Within HSE06, cubic tin dioxide [Pa3̄, No. 205] (temperature: 300) is found to have a lattice thermal conductivity in its best direction at 300 K by the Boltzmann equation in HSE06 of 20.83 W/(m K), a mean lattice thermal conductivity with one isotope of each element at 300 K by the Boltzmann equation in HSE06 of 21.56 W/(m K), a share of the heat-carrying phonons' scattering that is by four-phonon collisions at 300 K by the Boltzmann equation in HSE06 of 2.2 %, a free path beyond which half of the heat is carried at 300 K by the Boltzmann equation in HSE06 of 55.2 nm, a lattice thermal conductivity along a at 300 K by the Boltzmann equation in HSE06 of 20.83 W/(m K) and a lattice thermal conductivity along b at 300 K by the Boltzmann equation in HSE06 of 20.83 W/(m K). When SnO2 (rutile, P42/mnm) is measured, the thermal conductivity is 55 W/(m K) (in the basal plane).
KLiSn2Te3 [P63mc] was studied in r2SCANh, where its calculated least direct gap equals 1.65 eV, its calculated band gap with spin-orbit coupling equals 1.30 eV, its density equals 4.88 g/cm³ and its energy above competing phases equals 42 meV/atom.
Zn₃Mn₅O₈ [P4̄, No. 81] was studied in r2SCAN+U, where its bulk modulus equals 130 GPa.
Within HSE06+D3, MoB₂S₄ [R3m, No. 160] (temperature: 300) is found to have a mean lattice thermal conductivity with one isotope of each element at 300 K by the Boltzmann equation in HSE06 of 125.66 W/(m K), a share of the heat-carrying phonons' scattering that is by four-phonon collisions at 300 K by the Boltzmann equation in HSE06 of 2.0 % and a free path beyond which half of the heat is carried at 300 K by the Boltzmann equation in HSE06 of 208.8 nm.
Zn₂NiSeO₆ [C2/c, No. 15] was studied in r2SCAN+U (remark: without scattering by spins), where its lattice thermal conductivity along a at 300 K by the Boltzmann equation in r2SCAN+U equals 8.83 W/(m K), its lattice thermal conductivity along b at 300 K by the Boltzmann equation in r2SCAN+U equals 12.12 W/(m K), its lattice thermal conductivity along c at 300 K by the Boltzmann equation in r2SCAN+U equals 13.28 W/(m K), its lattice thermal conductivity in its best direction at 300 K by the Boltzmann equation in r2SCAN+U equals 13.30 W/(m K) and its mean lattice thermal conductivity with one isotope of each element at 300 K by the Boltzmann equation in r2SCAN+U equals 11.59 W/(m K).
Within strained cells' stresses (r2SCAN+rVV10), CuAsTeSe [Pnma] (temperature: 600, bands: hse06, carriers: electrons, doping: 19) is found to have a longitudinal modulus, as AMSET was given it of 71 GPa.
Within r2SCAN, with independent particles, Ta9Nb4O10 [P4/mmm] is found to have a film's extinction coefficient k at 193 nm of 2.01, a film's refractive index n at 193 nm of 1.69 and a thickness for an optical density of 3 at 193 nm of 53 nm.
Within the Wannier-Mott model (on r2SCAN's masses and permittivity), Zn₂TaN₃ [Imm2, No. 44] (remark: by the Wannier-Mott model) is found to have a calculated binding energy of the exciton that the optical gap counts of 0.08 eV.
Nb₁₂Ge₃Sb [Fm3̄, No. 202] was studied in r2SCAN, where its bulk modulus equals 182 GPa.
Within r2SCAN, PdPb [P6₃/mmc, No. 194] is found to have a bulk modulus of 93 GPa.
Within r2SCAN+rVV10, Sm₃Ni₆Sb₅ [P2₁/m, No. 11] is found to have a volume of 18.8 Å³ per atom.
Within r2SCAN, Ba₃Al₂ThO₈ [P2₁, No. 4] is found to have a density of 6.31 g/cm³, an energy above competing phases of 24 meV/atom and a cohesive energy of 6.34 eV/atom.